Simulation summary

triclinic CsC4O3N2H4I (P-1) by r2SCAN meta-GGA => electrons per atom (filled shells, N 2p) 3.5, band centre from the valence band top (filled shells, N 2p) -6.37 eV, electrons per atom (filled shells, H 1s) 0.6, band centre from the valence band top (filled shells, H 1s) -7.14 eV, electrons per atom (filled shells, I 5p) 5.7, band centre from the valence band top (filled shells, I 5p) -0.35 eV
monoclinic C8H14N2O9 (P21) by r2SCAN+rVV10 => electrons per atom (filled shells, N 2p) 4.0, band centre from the valence band top (filled shells, N 2p) -6.21 eV
orthorhombic PbSr2Ge2 (Cmmm) by r2SCAN meta-GGA => electrons per atom (filled shells, Pb 6s) 1.8, band centre from the Fermi level (filled shells, Pb 6s) -8.35 eV, electrons per atom (filled shells, Pb 6p) 3.1, band centre from the Fermi level (filled shells, Pb 6p) -1.67 eV, electrons per atom (filled shells, Ge 4s) 1.5, band centre from the Fermi level (filled shells, Ge 4s) -8.48 eV
orthorhombic WTaTlO6 (Ima2) by r2SCAN meta-GGA => electrons per atom (filled shells, W 5d) 3.0, band centre from the valence band top (filled shells, W 5d) -4.05 eV, electrons per atom (filled shells, O 2p) 4.8, band centre from the valence band top (filled shells, O 2p) -2.17 eV
tetragonal SnLaSe (I4/mmm) by r2SCAN+rVV10 => electrons per atom (filled shells, La 5d) 1.9, electrons per atom (filled shells, La 4f) 0.2, band centre from the Fermi level (filled shells, La 4f) -1.88 eV, electrons per atom (filled shells, Sn 5s) 1.4, band centre from the Fermi level (filled shells, Sn 5s) -6.94 eV, electrons per atom (filled shells, Sn 5p) 2.7
trigonal Pd2YBa3O9 (P-3m1) by r2SCAN meta-GGA => electrons per atom (filled shells, O 2p) 5.0, band centre from the Fermi level (filled shells, O 2p) -2.09 eV
Ba6CmO8 (Fm-3m) by r2SCAN meta-GGA => electrons per atom (filled shells, O 2p) 5.2, band centre from the valence band top (filled shells, O 2p) -1.90 eV
orthorhombic NbTl2CsO4 (Pmn21) by r2SCAN+rVV10 => electrons per atom (filled shells, Cs 5p) 5.9, band centre from the valence band top (filled shells, Cs 5p) -7.92 eV, electrons per atom (filled shells, Tl 6s) 1.7, band centre from the valence band top (filled shells, Tl 6s) -3.82 eV, electrons per atom (filled shells, Tl 6p) 0.7, band centre from the valence band top (filled shells, Tl 6p) -3.17 eV
tetragonal GaIn2Sc9 (P4/mmm) by r2SCAN meta-GGA => electrons per atom (filled shells, Ga 4s) 1.3, band centre from the Fermi level (filled shells, Ga 4s) -6.35 eV, electrons per atom (filled shells, Ga 4p) 2.9, band centre from the Fermi level (filled shells, Ga 4p) -1.88 eV
tetragonal W3Nb5 (P4/mmm) by r2SCAN meta-GGA => electrons per atom (filled shells, Nb 4d) 4.2, band centre from the Fermi level (filled shells, Nb 4d) -1.92 eV, electrons per atom (filled shells, W 5d) 4.9, band centre from the Fermi level (filled shells, W 5d) -1.96 eV
orthorhombic ZnY6Se4 (Cmcm) by r2SCAN+rVV10 => electrons per atom (filled shells, Y 4d) 2.2, band centre from the Fermi level (filled shells, Y 4d) -2.73 eV, electrons per atom (filled shells, Zn 3d) 9.9, band centre from the Fermi level (filled shells, Zn 3d) -7.03 eV, electrons per atom (filled shells, Se 4p) 4.6, band centre from the Fermi level (filled shells, Se 4p) -5.09 eV
triclinic C5H11IN2OS (P-1) by r2SCAN+rVV10 => electrons per atom (filled shells, C 2p) 2.8, band centre from the valence band top (filled shells, C 2p) -5.48 eV, electrons per atom (filled shells, H 1s) 0.6, band centre from the valence band top (filled shells, H 1s) -6.14 eV, electrons per atom (filled shells, O 2p) 5.0, band centre from the valence band top (filled shells, O 2p) -4.53 eV